Simulation summary

Crystal & Symmetry & System & Functional & Remark & Result \\
\hline
VP6O12 & R-3 & - & DFT (r2SCAN) & - & calculated bandgap energy 0.00 eV \\
ErMn$_{2}$Si$_{2}$ & I4/mmm & - & r2SCAN, quasi-harmonic to first order & - & α$_{V}$/3 at 300 K (r2SCAN) 9.2 ×10⁻⁶ K⁻¹; mean α$_{L}$ (r²SCAN, 300–1000 K) 10.1 ×10⁻⁶ K⁻¹; average Grüneisen parameter at 300 K (r2SCAN) 1.50; α$_{V}$ B$_{T}$ (300 K, r²SCAN) 3.57 MPa/K \\
CaNi$_{2}$Ge$_{2}$ (001) & I4/mmm & without spin polarization & r2SCAN+rVV10 & - & surface formation energy 1.38 J/m^2 \\
Al10Si2O19 & Pm & - & DFT (r2SCAN) & - & heat of formation -3.18 eV atom⁻¹ \\
Mg$_{3}$Au$_{2}$In & Pmc2$_{1}$ & - & DFT (r2SCAN) & - & calculated bandgap energy 0.00 eV \\
SnS & Pnma & - & r2SCAN's bands fitted to HSE06's (with spin-orbit coupling) & - & band gap used in the calculation (HSE06 with spin-orbit coupling) 0.91 eV \\
SrPb$_{2}$(BO$_{3}$)$_{2}$ & P$\bar{3}$ & - & r2SCAN+rVV10 & - & magnetic moment 0.00 μ_B/atom \\
Ba$_{3}$Pd$_{6}$In$_{5}$ & Immm & - & linear response in r2SCAN & - & dimensionless e-ph coupling constant 0.55 \\
Ba$_{4}$Sr$_{2}$Lu$_{3}$Bi$_{3}$O$_{18}$ & Cm & - & DFT (r2SCAN) & - & high-frequency relative permittivity 4.54; frequency of the softest optical mode at the Brillouin-zone center 10 cm^-1; maximum phonon frequency ω$_{max}$ at Γ (with NAC) 687 cm^-1 \\
KMg$_{2}$Al$_{3}$Si$_{2}$O$_{10}$F$_{2}$ (001) & C2 & - & DFT (r2SCAN) & - & valence band maximum below the vacuum level 5.97 eV \\
CuZnScTe$_{3}$ & C2/m & - & DFT (r2SCAN) & - & bulk modulus 39 GPa \\
Y$_{4}$NiMnCr$_{2}$O$_{12}$ & P$\bar{1}$ & - & DFT (r2SCAN) & - & heat of formation -3.03 eV atom⁻¹ \\
LiSbO3 & Pnna & - & DFT (r2SCAN) & - & heat of formation -1.85 eV atom⁻¹ \\
Ba$_{2}$IrSiO$_{6}$ & Fm$\bar{3}$m & - & DFT (r2SCAN) & - & heat of formation -2.26 eV atom⁻¹ \\
CaAg$_{3}$Ga$_{2}$ & P6/mmm & - & DFT (r2SCAN) & - & atomic volume 19.8 Å3/atom \\
MnAlSbO$_{5}$ & Pbam & - & r2SCAN+U & - & calculated minimum direct band gap 0.66 eV \\
Sr$_{3}$MgSi$_{8}$ (10$\bar{1}$4) & R32 & - & DFT (r2SCAN) & - & E$_{vac}$ − E$_{F}$ 3.70 eV \\
Y$_{3}$CSb & P4/mbm & - & r2SCAN, for the best-conducting or the mean polarisation & above a zero of ε1 at 0.79 eV that is too damped to count & energy of the first plasmon for the polarisation of highest conductivity or averaged over polarisations 14.90 eV \\
Cu$_{2}$GaBS$_{4}$ & I$\bar{4}$2m & - & DFT (r2SCAN) & - & G 49 GPa; modulus of elasticity in tension 127 GPa \\
YBO$_{2}$Se & Cmc2$_{1}$ & - & DD-r2SCANH with spin-orbit coupling & - & lowest direct band-to-band transition energy minus band gap in DD-r2SCANH 0.63 eV \\
Sc$_{2}$In$_{2}$S & R$\bar{3}$m & - & DFT (r2SCAN) & - & lowest principal value of ρ$_{e}$-ph at 300 K from r2SCAN with any correction for spin-orbit interaction 58.55 μΩ cm \\
HfMnGe (20$\bar{2}$1) & P$\bar{6}$2m & - & DFT (r2SCAN) & - & surface formation energy 1.91 J/m^2 \\
TiTa$_{2}$C$_{3}$ & Immm & - & Ziman's formula (on r2SCAN's electron-phonon coupling, with PBEsol's spin-orbit correction) & - & temperature coefficient of the phonon-limited resistivity at 300 K (r2SCAN, with any spin-orbit correction) 0.434 % per K \\
monoclinic Sr$_{2}$SiO$_{4}$ & - & - & Boltzmann equation in the hybrid HSE06 & - & fractional contribution of the wave-like channel to κ$_{ph}$ at T = 300 K (BTE, HSE06 force constants) 26.29 %; κ$_{L}$ anisotropy (max/min) at 300 K from the HSE06 phonon BTE 1.47; smallest principal value of the HSE06 BTE lattice thermal conductivity tensor at 300 K 1.39 W m-1 K-1; mean fractional phonon linewidth ⟨Γ/ω⟩ at T = 300 K from HSE06 3.6 %; direction-averaged lattice thermal conductivity κ$_{lat}$ at 300 K from the HSE06 phonon BTE 1.66 W m-1 K-1 \\